First-principles data

r²SCAN, against HSE06's band edges gives Rh on Ru's site in FeSi-type RuSi (space group P213) a donor ionization energy of 0.15 eV and an ionisation energy of the defect's deepest level with respect to the closer band edge of 0.15 eV. r²SCAN, against HSE06's band edges gives Mg on Ca's site in BaCa2O3 (space group P-3m1) a donor ionization energy of 3.29 eV and an ionisation energy of the defect's deepest level with respect to the closer band edge of 0.58 eV. r²SCAN, against HSE06's band edges predicts that Sc<sub>Ti</sub> in monoclinic BaTi<sub>5</sub>O<sub>11</sub> (space group P2<sub>1</sub>/c) has a donor ionization energy of 3.12 eV, a defect acceptor level above the valence band edge of 1.17 eV and an ionisation energy of the defect's deepest level with respect to the closer band edge of 1.17 eV. r²SCAN, against HSE06's band edges predicts that C<sub>i</sub> in triclinic Bi<sub>14</sub>MoO<sub>24</sub> (space group P1) has a donor ionization energy of 1.05 eV and an ionisation energy of the defect's deepest level with respect to the closer band edge of 1.31 eV.